Computed values

## HfSn2S4Se2 (Cm)
LDA results
electron effective mass m*: 0.84 m₀

## cubic aluminium phosphide, Ga on the Al site (Ga_Al), 1 in 16
r2SCAN results
remark: doubtful: it includes the strain energy of another functional's geometry
substitutional energy: 0.5 eV

## beta-gallium(III) oxide (No. 12), (100) face, 17.9 Å film
LDA results
theoretical E_g (direct): 2.170 eV
experiment: bulk Ga2O3 (β, C2/m): smallest direct gap = 4.9 eV (ARPES)

## rock-salt HfN (Fm-3m), Nb substituting for Hf, 1 in 27
r2SCAN results
remark: doubtful
substitutional energy: 1.3 eV

## SnGeSi6 (No. 111), Sb on the Ge site (Sb_Ge), 1 in 4
PBE results
a: 5.654 Å
unit-cell parameter c: 5.710 Å
average distance from the dopant site to its 4 nearest neighbors: 2.621 Å
relative change in volume per atom: 1.102 %

## WMoS3Se (Cm)
r2SCAN+D3(BJ) results
volume per atom: 19 Å³ per atom

## HfZrTaSe6, neutral Se vacancy defect (Vac_Se) (next to 2 Hf and 1 Ta) in a sheet, 27-atom cell, from the pure elements
PBEsol results
formation enthalpy: 3.0 eV

## rock-salt PbSe (Fm-3m)
rev-vdW-DF2 results
polycrystalline shear modulus in the Voigt-Reuss-Hill approximation: 27.75 GPa
polycrystalline Young's modulus (Hill): 70.20 GPa
single-crystal elastic constant C11: 126.3 GPa
single-crystal elastic constant C12: 11.47 GPa
single-crystal elastic constant C44: 16.25 GPa
Poisson's ratio from the Hill-averaged bulk and shear moduli: 0.265
experiment: shear modulus = 25.3 GPa (rock salt, ultrasonic sound velocity), Young's modulus = 64.8 GPa, C11 = 117.8 GPa (cubic, single crystal, 298 K), C12 = 19.8 GPa (rock salt, 195.8 K), C44 = 16 GPa (cubic), Poisson's ratio = 0.28